- layered hexagonal (held flat) GaN with Be on 12.5% of the cation sites and Hf on 12.5% of the cation sites, stress-free, one quasi-random Ga36Be6Hf6N48 cell: r2SCAN (remark: not checked against measurements) a 3.305 Å, c-axis lattice parameter 4.773 Å
- CH3CH(CH3)OH on Me-amd-precovered Ir(111) (2.5 Me-amd/nm²), 1.61 nm² cell, Me-amd: N,N'-dimethylacetamidinate: rev-vdW-DF2 (remark: this method missed its lab check on clean surfaces) adsorption energy ΔE_ads (exothermic negative) -0.76 eV
- Zn replacing Hf near the interface of an amorphous HfO2 layer on amorphous InGa3Zn2O8, distance to interface 2 = 1.3 Å, in a-HfO2, O coordination number 6: HSE06 (remark: one site in one model; involves a charge at which the stack's own anions bond to each other; not converged with the cell's size; this method missed its lab check) +2/-2 CTL referenced to the VBM of amorphous InGa3Zn2O8 1.44 eV, trap depth below the conduction band of amorphous InGa3Zn2O8, +2/-2 transition 1.42 eV, +2/-2 CTL referenced to the VBM of amorphous HfO2 1.36 eV, trap depth below the conduction band of amorphous HfO2, +2/-2 transition 4.19 eV
- W (Im-3m), Pt_W at the 71° mixed 1/2⟨111⟩ dislocation, slip vector 1/2⟨111⟩ on (110), line sense along ⟨111⟩, one defect per 8.2 Å of dislocation length: PBEsol (remark: the same calculation in r2SCAN missed its lab check) defect–dislocation interaction energy, with attraction counted as positive 1.30 eV
- amorphous In-Zn oxide (In:Zn = 1:2), O atom (bonded to 1 In and 3 Zn; 3.69 Å from the defect) at an O vacancy with one H 2.9 Å away (charge -1; as H on metal; the missing O was bonded to 4 Zn; the metals nearest to the vacant site are Zn at 1.5 Å, Zn at 1.6 Å, Zn at 1.8 Å, Zn at 2.3 Å and Zn at 3.2 Å): HSE06 on r2SCAN geometries (remark: such values missed their lab check; a learned potential made the glass; it may ionize in a larger cell; metals trap two of the electrons, and in HSE06 such forms are almost never as stable as charge +1) ¹⁷O NMR quadrupolar coupling parameter C_Q -1.40 MHz
- originally bare rutile-type SnO2(110) slab with 7.0 O nm⁻² removed and 2 F added in place of each, surface unit cell of 1.29 nm²: r2SCAN+rVV10 (remark: a rebuilt layer, which a real surface needn't reach; sensitive to the slab's thickness) ΔV_vac relative to the unmodified surface, referenced to the bulk-like potential in the slab interior 2.05 eV
- LuAlSi (Cmcm): r2SCAN + spin-orbit coupling (remark: not checked against measurements) combined area of the spin-up and spin-down Fermi surfaces 16.4 Å⁻², average Fermi velocity 7.71 ×10⁵ m/s, g(E_F), electronic density of states per atom at the Fermi level 0.262 states/(eV atom)
- amorphous oxide with a metal composition of In:Ga:Zn = 2:3:1, O atom (bonded to 1 In, 2 Ga and 1 Zn; to 1 In and 2 Ga without the defect; 2.62 Å from the defect) at interstitial H (charge -1; as H on metal; nearest metals Ga at 1.7 Å, Zn at 1.8 Å, Ga at 2.7 Å, Ga at 3.1 Å and In at 3.2 Å): HSE06 on r2SCAN geometries (remark: such values missed their lab check; a learned potential made the glass; usually not the lowest form at this charge) ¹⁷O NMR quadrupolar coupling parameter C_Q 4.42 MHz
- ordered AlSb0.75As0.25 (P-43m), K_Al center, ordered alloy, elemental reference states for all atomic chemical potentials: rev-vdW-DF2 with HSE06 band edges (remark: not converged with the cell's size; not checked against measurements) E_form (E_F at midgap) 2.33 eV, defect charge state q (E_F at midgap) -1 e
- wurtzite AlN alloyed with Mg and Si at 16.7% and 16.7% of the cation sites, respectively, (0001) thin film, in-plane biaxial strain +2%, one Al32Mg8Si8N48 quasirandom supercell, homogeneous ferroelectric switching along the path through the planar h-BN-like configuration: PBEsol (remark: the same calculation in r2SCAN+rVV10 missed its lab check; real films switch at far lower fields) intrinsic coercive field for forward switching, from the steepest slope of the energy path 27.4 MV/cm, E_c (intrinsic, max. path slope, backward) 27.4 MV/cm
- Mg,Nb co-doped antipolar orthorhombic Pbca HfO2 with 3.12% Mg and 6.25% Nb on the cation sites, σ = 0, single SQS configuration, Hf29Nb2MgO64: r2SCAN+rVV10 effective coordination number of niobium 6.6, average bond distance of Nb to its bonded neighbors 2.049 Å, effective coordination number of hafnium 6.8, average bond distance of Hf to its bonded neighbors 2.131 Å, effective coordination number of magnesium 6.6, average bond distance of Mg to its bonded neighbors 2.172 Å
- thermal atomic layer deposition of MoSi2 on the Si-terminated (10-11) surface of hexagonal MoSi2 using MoBr4 followed by SiH2I2, doses: 10 Pa for 2 s then 100 Pa for 10 s, with 5 s purges: a mean-field microkinetic model on optB88-vdW//rev-vdW-DF2 (worse than guessing on published processes) (remark: this model missed its lab check; growth from the precursor alone may be false; some by-products' volatility is assumed; saturation is unsure, as dense layers rebuild the surface; self-limited growth, off the film's composition; the amount may depend on the film's assumed reach) net Mo gain per ALD cycle at a substrate temperature of 300 °C 3.7 atoms/nm², net Si gain per ALD cycle at a substrate temperature of 300 °C 2.9 atoms/nm²